Ti6PtSn [Pm-3]; DFT (r2SCAN); energy of formation: -0.51 eV/atom
Rb2ZrCl2I4 [C2/m]; rMS-RPBEl (remark: doubtful: it includes the strain energy of another functional's geometry); energy of formation: -1.45 eV/atom
BaAu2GeSe4 [I222]; DFT (LDA) (remark: doubtful: it includes the strain energy of another functional's geometry); energy of formation: -0.62 eV/atom
GaAlNAs [R3m]; PET-OMat-S (machine-learned potential); energy of formation: -0.30 eV/atom
Ca2ZnO2Br2 [C2/m]; DFT (r2SCAN); energy of formation: -2.42 eV/atom
Mg4Zn3CdIn4 [P-43m]; vdW-DF-cx (remark: doubtful: it includes the strain energy of another functional's geometry); energy of formation: 0.02 eV/atom
Zn2ZrTiO6 [R3]; SevenNet-l3i5+D3(BJ) (machine-learned potential); energy of formation: -2.46 eV/atom
CsAuO2 [C2/m]; SevenNet-l3i5+D3(BJ) (machine-learned potential); energy of formation: -0.70 eV/atom